First-principles data

Q: What does PET-OMAD-S (machine-learned potential) give for BiNiO<sub>3</sub> (space group R3c, no. 161) (+1% uniaxial strain along [0001])?
A: The energy relative to the unstrained cell is 0.415 meV/atom and the uniaxial stress, positive in tension is 1.267 GPa.

Q: What does PET-MAD-S 1.6+D3(BJ) (machine-learned potential) give for ordered In<sub>0.75</sub>Ga<sub>0.25</sub>Se (space group R3m, no. 160) (+1% biaxial strain in the (0001) plane)?
A: The energy relative to the unstrained cell is 1.448 meV/atom and the mean in-plane stress, positive in tension is 0.844 GPa.

Task: estimate the DFT-PBEsol result for La<sub>3</sub>Ni<sub>2</sub>Sn<sub>7</sub> (space group Cmmm, no. 65) (-1.6% uniaxial strain along [010]) (remark: doubtful).
Answer: energy relative to the unstrained cell 2.489 meV/atom

Q: What does Stillinger-Weber (force field) give for CdZn<sub>4</sub>Se<sub>3</sub>Te<sub>2</sub> (space group Cm, no. 8) (+1.6% biaxial strain in the (001) plane)?
A: The energy relative to the unstrained cell is 4.318 meV/atom and the mean in-plane stress, positive in tension is 1.603 GPa.